Computed values

| crystal | symmetry | case | functional | remark | result |
|---|---|---|---|---|---|
| GaO$_{3}$V(010) | Cmcm, orthorhombic | slab thickness = 18.1 Å | DFT-HSE06 | not the ground state; doubtful: the cells may be in different spin or electronic states, so their differences needn't come from the stated change | calculated band gap 2.88 eV |
| Au$_{3}$In$_{2}$Pd$_{4}$ | C2/m, monoclinic | - | DFT-HSE06 | - | average DOS within approximately ±0.2 eV of the Fermi level 0.243 states/eV per atom |
| Ag$_{3}$Au$_{3}$Ga$_{2}$InY$_{3}$ | Imm2, orthorhombic | - | DFT-PBEsol | - | ΔE$_{f}$ -0.55 eV atom⁻¹ |
| As$_{2}$YbZn$_{2}$(11-20) | P-3m1, trigonal | slab thickness = 4.1 Å | DFT-r2SCAN | doubtful | calculated band gap 0.58 eV |
| Au$_{2}$BaGaGe | Cmme, orthorhombic | Sn replacing Ga, 1/6 substitution | DFT-HSE06 | - | ΔE$_{sub}$ -0.02 eV |
| Cu$_{4}$Pd$_{5}$W(110) | P4/mmm, tetragonal | slab thickness = 7.9 Å | DFT-HSE06 | - | workfunction 4.79 eV |
| ordered In$_{0.2}$Ga$_{0.6}$Al$_{0.2}$N | R3m, rhombohedral | neutral N vacancy (site 3 of 5), 40-atom supercell | DFT-r2SCAN | doubtful | net spin magnetisation per cell 0.250 Bohr magnetons; maximum site-projected spin moment 0.016 Bohr magnetons |
| NiO$_{4}$Ta(110) | I4$_{1}$md, tetragonal | slab thickness = 9.3 Å | r2SCAN+rVV10 | doubtful: it includes the strain energy of another functional's geometry | surface energy σ 1.32 J/m² |
| In$_{2}$IrLa | Cmcm, orthorhombic | - | DFT-HSE06 | doubtful: it includes the strain energy of another functional's geometry | ΔE$_{f}$ -0.71 eV atom⁻¹ |
| Heusler GeLiNi$_{2}$ | - | Pt replacing Ni, 1/16 substitution | OFR2 | doubtful: it includes the strain energy of another functional's geometry | ΔE$_{sub}$ -0.33 eV |
| EuFe$_{2}$Si$_{2}$ | I4/mmm, tetragonal | Cr replacing Fe, 1/10 substitution | DFT-PBEsol | - | average DOS within approximately ±0.4 eV of the Fermi level 2.013 states/eV per atom; spin polarisation of the electronic states near the Fermi level 50.31 %; net spin magnetisation per cell 37.05 Bohr magnetons; maximum site-projected spin moment 6.570 Bohr magnetons |
| Co$_{2}$Ni$_{2}$Pt(110) | I4/mmm, tetragonal | slab thickness = 3.6 Å | DFT-HSE06 | doubtful: the cells may be in different spin or electronic states, so their differences needn't come from the stated change | average DOS within approximately ±0.2 eV of the Fermi level 0.280 states/eV per atom; spin polarisation of the electronic states near the Fermi level -9.58 %; maximum site-projected spin moment 2.219 Bohr magnetons |
| Ba$_{2}$SSeSrTe | Pm, monoclinic | - | GLLB-SC | - | direction-averaged hole mass m$_{h}$ (harmonic mean) 0.591 m_e |
| Fr4TlF5 | I4 | Cl substituting for F (5-fold site), 1 in 15 | DFT-HSE06 | - | length of lattice vector a 9.768 angstrom; cell length c 6.232 angstrom; avg. dopant–NN distance 2.818 angstrom; volumetric strain based on volume per atom 3.435 % |
| Co$_{2}$ScTi | P4/mmm, tetragonal | Y replacing Sc, 1/8 substitution | BEEF-vdW | doubtful: it includes the strain energy of another functional's geometry | ΔE$_{sub}$ 0.80 eV |
| MoTa$_{7}$ | - | (100)-oriented film, ≈9-Å-thick layer, film plane {110} in the underlying cubic frame, outermost Mo exchanged for W | DFT-PBEsol | - | mean nearest-neighbor separation 2.726 angstrom; distance between the outermost atomic planes 6.902 angstrom; d$_{NN}$ between a substituted site and the rest of the film 2.692 angstrom |
| HfN$_{5}$Zr$_{5}$(100) | C2/m, monoclinic | slab thickness = 14.5 Å | DFT-HSE06 | doubtful: it includes the strain energy of another functional's geometry | surface energy σ 2.98 J/m² |
| InScN2 | Pmc21 | (010) surface, 12.2 Å film | DFT-r2SCAN | - | calculated min. direct gap 1.925 eV |
| Ag$_{4}$Pd$_{5}$Zn(110) | P4/mmm, tetragonal | slab thickness = 8.0 Å | r2SCAN+D3(BJ)-ATM | - | workfunction 4.67 eV |
| ordered Sn$_{0.25}$Si$_{0.75}$(100) | Pmmn, orthorhombic | hydrogen-terminated film, 6.0 Å thick | HISS+SOC | - | calculated min. direct gap 2.425 eV |
| 2H-Se$_{2}$V | - | atomically thin sheet, 3 layers thick | r2SCAN+D3(BJ)-ATM | - | electron affinity 5.30 eV |
| MnPdO4 | C2/m | sheet, 2 layers | mTASK | not the ground state | VBM depth below vacuum 7.78 eV |
| AuCoFe$_{2}$N | P4/mmm, tetragonal | - | DFT-PBEsol | doubtful | local orbital moment on the most magnetic species 0.046 Bohr magnetons |
| Hf2TaNb3N6 | P3m1 | Ti substituting for Hf (site 1 of 2), 1 in 8 | DFT-PBEsol | - | ΔE$_{sub}$ -0.15 eV |